DFT results

Compound	Symmetry	Case	Theory	Remark	Result	observed
OsS$_2$Cl$_{12}$	C2/m	-	HISS	-	calculated band gap E$_g$ 2.0 eV	-
Y$_2$C$_3$N$_6$	C2/m	+2% axial strain along [010] at fixed cross-section	MS2	-	calculated lowest direct band-gap energy E$_{dir}$ 2.933 eV	-
Rb$_2$SeI$_6$	Fm$\bar{3}$m	-	PBEsol	-	E$_{form}$ -0.9 eV per atom	-
gold indium antimonide Au$_6$InSb	I4/mmm	-	OFR2	-	E$_{form}$ 0.0 eV per atom	-
intermetallic Mg$_5$Ag$_3$	Cmmm	-	PBEsol	-	E$_{form}$ -0.2 eV per atom	-
Ni5In2Sn	I4/mmm	-	PBEsol	-	atomic volume 14 Å³ per atom	-
Mn2Pt3	I4/mmm	-	PBEsol	not the ground state	net magnetization 1.7 μ_B/atom	-
In$_3$Ga$_3$NP$_4$As	P1	-	PET-OMAD-S+D3(BJ) (machine-learned potential)	-	atomic volume 21 Å³ per atom	-
intermetallic Pt$_3$Mn$_4$	R3	external pressure of 20 GPa	PBEsol	not the ground state; doubtful: the cells may be in different spin or electronic states, so their differences needn't come from the stated change	relative volume variation -17.03 %	-
Mg2TiO4	Imma	-	HSE06	-	calculated band gap E$_g$ 5.2 eV	-
indium aluminum gallium phosphide In$_6$Al$_3$GaP$_{10}$	Pm	(100) plane strained biaxially by -1.5%	MACE-MPA-0 (machine-learned potential)	-	atomic volume 24 Å³ per atom	-
RbBaP	F-43m	on the lattice of KBaP	WC	-	calculated band gap E$_g$ 0.9 eV	-
Cs2AuBi	Cmcm	+1.5% biaxial strain in the (001) plane	PBEsol	-	calculated band gap E$_g$ 0.9 eV	-
magnesium cadmium zinc telluride MgCd$_2$ZnTe$_4$	R3m	(0001) plane strained biaxially by -2.25%	HSE06	-	calculated band gap E$_g$ 1.7 eV	-
magnesium metasilicate post-perovskite	-	external pressure of 1.5 GPa	LC-ωPBE	-	calculated lowest direct band-gap energy E$_{dir}$ 13.27 eV; median energy of optical transitions 22.15 eV	MgSiO3 (enstatite, Pbca) at ambient pressure: band gap 8.8 eV (300 K, normal-incidence specular reflectance)
magnesium mercury zinc sulfide Mg$_2$HgZnS$_4$	Cm	-	HSE06	-	onset energy of strong light absorption (abs. coeff. 10/μm) 3.491 eV; spectral reflectance at 589 nm 15.72 %; optical constant n at 589 nm 2.314; imaginary part of the refractive index at 589 nm 0.000; optical constant n at 193 nm 2.771; imaginary part of the refractive index at 193 nm 0.851	-
VRhTe	F-43m	-	r2SCAN	without LO-TO splitting	highest phonon wavenumber at q = 0 (without LO–TO splitting) 174 cm^-1	-
Ga$_4$SiC$_4$	P6$_3$mc	in the unit cell of Al$_4$SiC$_4$	SevenNet-l3i5 (machine-learned potential)	-	bulk modulus B 190 GPa	-
intermetallic Zr$_6$RuRh	I4/mmm	-	HSE06	-	calculated band gap E$_g$ 0.0 eV	-
intermetallic CoPtFe$_6$	P$\bar{6}$m2	-	PBEsol+DMFT	not the ground state	maximum long-time d-shell magnetic moment in the paramagnetic phase 2.043 μ_B; largest instantaneous d-shell moment m$_{inst}$ 2.530 μ_B	-
In$_2$AsP	Imm2	-	LDA	doubtful: it includes the strain energy of another functional's geometry	energy relative to the P4/nmm ordering 1.479 meV per atom	-
C$_3$H$_9$ClSn	P2$_1$/m	-	DD-r²SCANH	-	calculated lowest direct band-gap energy E$_{dir}$ 8.100 eV	-
InB$_3$P$_4$	Cm	-	r2SCAN	-	atomic volume 19 Å³ per atom	-
hafnium niobium antimonide Hf$_2$NbSb	Ama2	in the unit cell of Ti$_2$NbSb	v2-sregTM	-	electronic DOS in a window of about ±0.2 eV centered on the Fermi energy 1.057 states/eV per atom	-
Mn$_2$Co$_4$SiGe	P4/mmm	-	HSE06	-	net magnetization 1.3 μ_B/atom	-
intermetallic La$_4$Pd$_3$Rh	P$\bar{1}$	+2% (001) biaxial strain, out-of-plane dimension fixed	HSE06	-	calculated band gap E$_g$ 0.0 eV	-
Mn4Fe3Al	Immm	-	MACE-MPA-0 (machine-learned potential)	-	arithmetic mean of the Voigt and Reuss shear moduli 68.41 GPa; isotropic Young's modulus in the Voigt–Reuss–Hill (VRH) scheme 176.8 GPa; polycrystalline Poisson's ratio ν (Hill average) 0.293; longitudinal sound speed in the polycrystalline material 5.556 km/s; polycrystalline shear wave velocity 3.008 km/s; θ$_D$ from elastic constants 444.4 K	-
Sn2Ge2Si3	R3m	+1.6% biaxial strain in the (0001) plane	SevenNet-l3i5 (machine-learned potential)	-	E(ε) − E(0) 4.513 meV per atom; half-trace of the in-plane stress tensor (compression negative) 1.746 GPa	-
Li2CN2	I4/mmm	+0.5% biaxial strain in the (001) plane	HSE06@PBE	-	calculated band gap E$_g$ 4.8 eV	-
NaSnCl$_3$ (sodium tin trichloride)	Cm	-	WC	-	average electron effective mass 0.76 m_0	-
TiSTe	P3m1	-	HSE06+D3(BJ)	-	electronic DOS in a window of about ±0.2 eV centered on the Fermi energy 0.200 states/eV per atom	-
ζ′-Au$_5$Sn	-	-	r2SCAN	-	spectral reflectance at 589 nm 71.97 %; optical constant n at 589 nm 1.708; imaginary part of the refractive index at 589 nm 4.128; imaginary part of the refractive index at 193 nm 1.685	-